First-principles data

Fm3̄m Al (110) covered by Fm3̄m Co (110), coincidence cell 4 / r²SCAN+rVV10 / work of separation (WoS) 3.61 J m-2 / shortest nearest-neighbor distance across the interface 2.42 angstrom / work function of Co minus that of Al 0.448 eV
R3̄m Bi₂Te₂S (0001) covered by Ibam SiS₂ (100) / r²SCAN+rVV10 / work of separation (WoS) 0.133 J m-2 / shortest nearest-neighbor distance across the interface 3.74 angstrom / interface dipole barrier -0.0309 eV
R3̄m Sr₂NBr (101̄4) covered by F4̄3m GaSb (110) / r²SCAN+rVV10 / work of separation (WoS) 0.606 J m-2 / shortest nearest-neighbor distance across the interface 1.87 angstrom / interface dipole barrier 1.65 eV
P42/mnm SnO2(101) on P42/mnm TiO2(101), fit 3 / r²SCAN+rVV10 / work of separation (WoS) 3.31 J m-2 / shortest nearest-neighbor distance across the interface 1.97 angstrom / interface dipole barrier 0.727 eV